r2SCAN gives NbW2Mo9 (space group Immm) a lattice parameter along the a axis of 4.478 angstrom, a lattice parameter b of 8.946 angstrom, a c-axis length of 9.497 angstrom, a ρ of 11.56 g/cm³, a mean nearest-neighbour distance of 2.722 angstrom and a shortest W nearest-neighbour distance of 2.730 angstrom.
PBEsol predicts that Ba2LuAgO4 (space group P4/mmm) (remark: doubtful: two programs disagree under PBEsol) has a lowest q = 0 optical phonon frequency ν_opt (minus sign if imaginary) of 27.72 cm-1.